{"formula": "Ga8SbAs7", "sg": "F-43m", "case": "temperature: 300, mass of: Sb, mass: 209.0", "xc": "Boltzmann equation in r²SCAN, with Sb's mass set to 209", "Γ_4ph/Γ_total of heat-carrying phonons at 300 K (r2SCAN, BTE, mass of one element changed) [%]": 8.5, "phonon mean free path at 50% cumulative lattice thermal conductivity at 300 K (BTE, r2SCAN, one element's mass changed) [nm]": 153.7, "a-axis lattice thermal conductivity κ_lat at 300 K with mass substitution on one element (r2SCAN, phonon BTE) [W/(m K)]": 21.77, "κ_l,b (300 K, BTE, r2SCAN, mass substitution on one element) [W/(m K)]": 21.77, "c-axis lattice thermal conductivity at 300 K from the Boltzmann transport equation in r2SCAN with the atomic mass of one element altered [W/(m K)]": 21.77}
{"formula": "K3Y(BO3)2", "sg": "Pnnm", "xc": "r²SCAN", "cell volume per atom [A^3/atom]": 14.7}
{"formula": "triclinic CaAl2Si6O16", "sg": "P1", "xc": "a learned potential, at 300 K with vibrations, on a structure that the potential relaxed and DFT didn't", "V(300 K) from an ML potential including phonons [A^3/atom]": 13.20}
{"formula": "Sc5SiSe5", "sg": "Cm", "case": "spin-orbit: if heavy", "xc": "r²SCAN with the coupling to phonons", "Sommerfeld constant from r2SCAN with any spin-orbit coupling correction included [mJ/(mol K²)]": 7.73}